Computed values

r2SCAN+rVV10 predicts that the reaction Hf(NMe2)4 → C8H23HfN4* + H* (by C-H scission; Hf(NMe2)4 = tetrakis(dimethylamido)hafnium) at a full inhibitor layer of aniline (bound by aniline → C6H6N* + ½ H2; 3.3 per nm²), less one molecule per cell, on bare Ru(10-10) slab (0.92 nm² cell) (remark: r2SCAN+rVV10's magnetism here may be an artefact) has a C–H distance between the reacting atoms in the transition state of 1.18 Å, a H–Ru distance between the reacting atoms in the transition state of 2.61 Å and a C–Ru distance between the reacting atoms in the transition state of 2.38 Å.